ScNiRu (100) (Imma, #74), nonmagnetic calculation
functional: r2SCAN
surface energy γ: 2.28 J/m²

AgBiCl4 (P2/c), neutral Bi vacancy, Bi-rich
functional: r2SCAN
formation enthalpy: 4.93 eV

Y3SbTe2 (C2/m, #12)
functional: PBEsol
calculated density: 6.29 g cm⁻³
formation energy with respect to competing phases: 6 meV/atom
DOS(E_F): 0.46 per eV per atom

Zr2TiN (Immm, #71), B_i
functional: r2SCAN
E_b of one added B atom: 0.78 eV
relaxation volume of one B interstitial: 7.2 Å³
change in total cell magnetisation on addition of one boron atom: 0.00 Bohr magnetons

Tl2SnAs2O6 (R-3m, #166)
functional: HSE06
calculated energy band gap: 3.44 eV

MnCo (P4/mmm, #123)
functional: r2SCAN
ΔE_f: -0.07 eV per atom

GdB2 (P6/mmm), (10-11) surface
functional: r2SCAN
adsorption energy of the undissociated H2 molecule with the r²SCAN meta-GGA: -0.16 eV

copper cadmium germanium sulfide (001) (I-42m, #121)
functional: r2SCAN
surface energy γ: 0.38 J/m²